Simulation summary

surface reaction CH3Br_ads → CH3_ads + Br_ads on single-crystal Mo(110) by rev-vdW-DF2 => C-Br separation at the saddle point for the dissociating bond 2.53 Å, ν_imag of the transition state (magnitude, slab frozen) 267 cm⁻¹, Q_ads^TS (Bader, net) -0.45 e, change in forward activation energy on including zero-point energy -0.08 eV
hydroxylated rutile SnO2(110) with 4.7 terminal OH and 4.7 bridging OH per nm², reaction O-H* + SnCl4 → O-SnCl3* + HCl (first ligand exchange), 1.29 nm² supercell by ωB97M-V//r²SCAN+rVV10 (remark: r2SCAN+rVV10 missed its lab check on barriers; a higher saddle may lie on the way; no saddle was found; sensitive to the slab's thickness) => barrier height referenced to the adsorbed state 1.22 eV, overall reaction barrier, maximum energy rise from any state to a subsequent state, including product desorption 1.22 eV